formula & space group & method & cell volume per atom [A^3/atom] \\
\hline
Ca2 Ge1 Pd2 & Fdd2 & r²SCAN & 21.4 \\
In1 S6 Sc3 & R3 & r²SCAN+rVV10 & 21.3 \\
C3 Hg2 Ti5 & R-3m & r²SCAN & 13.8 \\
L12 ScAl$_3$ & - & r²SCAN & 17.1 \\